Computed values

Q: What does optB88-vdW//rev-vdW-DF2 give for CH3CH2CH2CH3 adsorbed on Si-terminated ZrSi2(021) (axes c < a < b) (remark: the same calculation in rev-vdW-DF2 missed its lab check)?
A: The adsorption energy E_ads (negative = bound) is -0.46 eV and the ΔEf [CH4(g)/H2(g) reference] is 1.50 eV.

Task: estimate the HSE06-D3//r²SCAN+rVV10 result for MoF6 adsorbed on the fluorinated wurtzite ZnO(10-10) surface with a surface F density of 11.9 nm⁻² (not dissociated, surface concentration 0.75E14 cm-2) (remark: not checked against measurements; partly dissociated, with a bond stretched by over 18%; the surface is metastable, as it has a lower form; at best metastable, as a reacted form is lower in r2SCAN+rVV10; a bond of the surface opens).
Answer: adsorption energy (negative if bound) -0.81 eV

Task: estimate the ωB97M-V//r²SCAN+rVV10 result for NMe2Pr adsorbed on hydroxylated α-Al2O3(0001), with 15.3 bridging OH per nm² (coverage 0.73 per nm², intact) (remark: not checked against measurements).
Answer: adsorption energy (negative if bound) -0.86 eV

Q: What does ωB97M-V//r²SCAN+rVV10 give for SiH4 adsorption on Ge(100)-2×1 with a single H on each atom of every dimer (not dissociated, surface concentration 0.78E14 cm-2) (remark: not checked against measurements)?
A: The adsorption energy (negative if bound) is -0.28 eV.

Task: estimate the RPA+rSE@PBEsol//r²SCAN+rVV10 result for H2O adsorbed on α-cristobalite SiO2(101) with 4.9 F per nm² (coverage 0.61 per nm², intact) (remark: not checked against measurements).
Answer: adsorption energy (negative if bound) -0.31 eV

Task: estimate the optB88-vdW//rev-vdW-DF2 result for SiO* on Si-terminated NbSi2(10-12) (remark: the same calculation in rev-vdW-DF2 missed its lab check).
Answer: adsorption energy E_ads (negative = bound) -2.65 eV and formation energy referenced to gas-phase H2O, SiH4 and H2 -1.43 eV

Task: estimate the HSE06-D3//r²SCAN+rVV10 result for Hf(NMe2)4 adsorbed on hydroxylated anatase TiO2(001), with 4.7 terminal OH per nm² (coverage 0.78 per nm², intact) (remark: not checked against measurements; the real surface's reconstruction is left out; at best metastable, as a reacted form is lower in r2SCAN+rVV10).
Answer: adsorption energy (negative if bound) -1.93 eV

Task: estimate the HSE06-D3//r²SCAN+rVV10 result for H2O2 on clean MgO(100) (not dissociated, surface concentration 0.71E14 cm-2).
Answer: adsorption energy (negative if bound) -1.02 eV

Task: estimate the RPBE-D3//r²SCAN+rVV10 result for SiMe3(NMe2) adsorbed on Si(100)-(2×1), with one F on each dimer atom (not dissociated, surface concentration 0.85E14 cm-2) (remark: not checked against measurements).
Answer: adsorption energy (negative if bound) -0.27 eV

Task: estimate the HSE06-D3//r²SCAN+rVV10 result for the XeF2 adsorption complex on an isolated two-dimensional MoS2 single layer (not dissociated, surface concentration 0.72E14 cm-2) (remark: not checked against measurements).
Answer: adsorption energy (negative if bound) -0.36 eV

Task: estimate the vdW-DF2 result for MoO2Cl2 over a complete fcc-hollow H adlayer on Ru(0001) (not dissociated, surface concentration 0.99E14 cm-2) (remark: not checked against measurements).
Answer: adsorption energy (negative if bound) -0.39 eV

Task: estimate the rev-vdW-DF2 result for C6H6 adsorbed on the Ir (111) facet (remark: this method missed its lab check).
Answer: adsorption energy E_ads (negative = bound) -2.29 eV and ΔEf [CH4(g)/H2(g) reference] 4.07 eV

Q: What does ωB97M-V//r²SCAN+rVV10 give for N2 on a single free h-BN sheet (not dissociated, surface concentration 0.74E14 cm-2) (remark: not checked against measurements)?
A: The adsorption energy (negative if bound) is -0.12 eV.

Q: What does RPBE-D3//r²SCAN+rVV10 give for atomic Cl adsorbed on aminated monoclinic HfO2(001), with 3.8 bridging NH2 and 3.8 bridging OH per nm² (coverage 0.95 per nm²) (remark: not checked against measurements; the surface is metastable, as it has a lower form)?
A: The adsorption energy (negative if bound) is -1.43 eV and the adsorption energy using one-half the total energy of free Cl2 as the zero is -0.13 eV.

Task: estimate the vdW-DF2 result for atomic H adsorbed on bare Ag(111) (coverage 0.87 per nm²) (remark: the same calculation in r2SCAN+rVV10 missed its lab check).
Answer: adsorption energy (negative if bound) -2.00 eV and adsorption energy using one-half the total energy of free H2 as the zero 0.45 eV

Q: What does RPBE//rev-vdW-DF2 give for BH2Cl adsorbed on the W (110) facet (remark: the same calculation in rev-vdW-DF2 missed its lab check)?
A: The adsorption energy E_ads (negative = bound) is -2.13 eV and the formation energy referenced to gas-phase BH3, HCl and H2 is -3.01 eV.

Q: What does RPBE//rev-vdW-DF2 give for Hacac adsorbed on Si-terminated IrSi(011) (axes b < a < c) (Hacac: acetylacetone (enol)) (remark: the same calculation in rev-vdW-DF2 missed its lab check)?
A: The adsorption energy E_ads (negative = bound) is -0.30 eV and the formation energy referenced to gas-phase CH4, H2O and H2 is 5.82 eV.

Task: estimate the rev-vdW-DF2 result for SO2 on clean NiSi(010) (Pnma setting, b the shortest axis) (not dissociated, surface concentration 0.89E14 cm-2) (remark: not checked against measurements; may include a relaxation of the slab itself; the thin slab distorts; the surface is metastable, as it has a lower form).
Answer: adsorption energy (negative if bound) -3.03 eV

Q: What does RPBE-D3//r²SCAN+rVV10 give for O3 on fluorinated m-ZrO2(-111), surface F density 18.0 × 10¹⁴ cm⁻² (not dissociated, surface concentration 0.75E14 cm-2) (remark: not checked against measurements; the surface is metastable, as it has a lower form)?
A: The adsorption energy (negative if bound) is -0.07 eV.

Task: estimate the rev-vdW-DF2 result for atomic iodine adsorbed on the clean (111) facet of Cu (1.14/nm² coverage) (remark: the same calculation in r2SCAN+rVV10 missed its lab check).
Answer: adsorption energy (negative if bound) -2.85 eV and adsorption energy using one-half the total energy of free I2 as the zero -1.73 eV

Task: estimate the r²SCAN+rVV10 result for CoCp(CO)2 adsorbed on bare NiAl(110) (not dissociated, surface concentration 1.08E14 cm-2) (remark: this method missed its lab check).
Answer: adsorption energy (negative if bound) -1.84 eV

Q: What does RPA@PBEsol//r²SCAN+rVV10 give for NH3 on fluorinated bixbyite Y2O3(111) (3.1 bridging F/nm²) (not dissociated, surface concentration 0.52E14 cm-2) (remark: not checked against measurements)?
A: The adsorption energy (negative if bound) is -0.97 eV.

Q: What does RPBE//rev-vdW-DF2 give for SiBr3Cl* on Si-terminated TaSi2(10-12) (remark: the same calculation in rev-vdW-DF2 missed its lab check)?
A: The adsorption energy E_ads (negative = bound) is 0.27 eV and the formation energy referenced to gas-phase HCl, SiH4, HBr and H2 is -2.39 eV.

Q: What does RPA@PBEsol//r²SCAN+rVV10 give for NH3 adsorbed on bare diamond(100), with symmetric dimers (2×1) (coverage 0.99 per nm², intact) (remark: this method missed its lab check)?
A: The adsorption energy (negative if bound) is -0.42 eV.